Within r2SCAN meta-GGA, a neutral vacancy on the hafnium sublattice (V_Hf) (site 4 of 4) in triclinic Hf7ZrN8 [P-1, No. 2] (supercell size: 32 atoms, reference: pure elements) is found to have a formation energy E_f of 1.38 eV.